We ran LDA on In2GaAlP2As2 (space group Cm) and found that its E<sub>mix</sub> (ref. In<sub>3</sub>AlP<sub>2</sub>As<sub>2</sub> and Ga<sub>3</sub>AlP<sub>2</sub>As<sub>2</sub>, both Cm) is 21.07 meV per atom.